Calculated properties

| compound | symmetry | system | method | result |
|---|---|---|---|---|
| W4Te7S | Pm, monoclinic | (001) plane strained biaxially by -1.5% | HSE06+D3(BJ) | density of states within about 0.4 eV of the Fermi level 0.129 states/eV per atom |
| BaCaPb | P4/nmm, tetragonal | - | N12 | lowest optical phonon at the zone centre (negative if imaginary) 49.07 cm⁻¹ |
| C12H12Br4CuN2 | P-1, triclinic | at a pressure of 2 GPa | DFT (LDA) | density of states within about 0.4 eV of the Fermi level 0.083 states/eV per atom |
| ScB3N4 | P-43m, cubic | - | PET-MAD-S 1.6 (machine-learned potential) | volume 7.8 Å³ per atom |